## Ti2Ta2O9 (space group C2/m)
r²SCAN results
average volume per atom: 14.2 Å³ per atom

## RbNiN2 (space group P4/mmm), spin-orbit: if heavy
r2SCAN with the coupling to phonons results
Sommerfeld coefficient γ (r2SCAN, SOC-corrected where applicable): 3.21 mJ/(mol K²)

## KIn5Te6 (space group P-3m1)
r2SCAN+rVV10 results
crystal density: 6.18 g cm⁻³
formation energy with respect to competing phases: 56 meV per atom
E_coh: 2.96 eV/atom
N(E_F): 0.29 per eV per atom

## Zn3Al2Si7Se4 (space group P-4m2)
DD-r2SCANH with spin-orbit coupling results
calculated bandgap: 1.05 eV